When polar orthorhombic (Pca21) HfO2 with C on 3.12% of the anion sites and compensating vacancies on 3.12% of the O sites (stress-free, Hf32C2O60 cell) is calculated with DFT (LDA) (remark: not checked against measurements), the calculated energy band gap (counting any defect levels) is 0.80 eV.
We ran HSE06 on r²SCAN+rVV10 geometries on polar orthorhombic (Pca21) HfO2 with Al on 6.25% of the cation sites and Ta on 6.25% of the cation sites ((001) film at -2% biaxial strain, one quasi-random Hf28Al2Ta2O64 cell, lowest unconstrained path found for polarization reversal in 32 formula units) and found that its calculated energy band gap (at the transition state) is 5.36 eV.